Calculated properties

Crystal	System	Functional	Binding energy (positive if they attract) (N_O(+4) + Sr_La(-1) → N_O–Sr_La(+3)) [eV]
rhombohedral perovskite lanthanum aluminate	nitrogen-strontium pair (N_O–Sr_La)	r2SCAN	0.37